| Formula | Space group | Case | Theory | Result |
|---|---|---|---|---|
| Zr₂TiPt₄Si₄ | Immm | - | r2SCAN meta-GGA | unit cell dimension a 4.026 angstrom; b-axis length 6.774 angstrom; length of lattice vector c 12.94 angstrom; density 10.57 g/cm³; ⟨d_NN⟩ 2.500 angstrom; minimum distance from Si to its nearest neighbors 2.356 angstrom |
| NiAl₂ | C2/m | -1.5% biaxial strain in the (100) plane | r2SCAN meta-GGA | unit cell dimension a 13.46 angstrom; b-axis length 2.738 angstrom; length of lattice vector c 4.393 angstrom; density 4.800 g/cm³; ⟨d_NN⟩ 2.486 angstrom; minimum distance from Ni to its nearest neighbors 2.457 angstrom |
| HfZr₃O₈ | P1 | - | r2SCAN meta-GGA | unit cell dimension a 5.059 angstrom; b-axis length 5.084 angstrom; length of lattice vector c 5.271 angstrom; density 7.107 g/cm³; ⟨d_NN⟩ 2.066 angstrom; minimum distance from O to its nearest neighbors 2.027 angstrom |
| Ba₃Ga₄Ge₂ | C2/m | +0.75% biaxial strain in the (001) plane | r2SCAN meta-GGA | unit cell dimension a 12.81 angstrom; b-axis length 4.404 angstrom; length of lattice vector c 9.074 angstrom; density 5.427 g/cm³; ⟨d_NN⟩ 2.853 angstrom; strain component in the direction normal to (001) -0.367 % |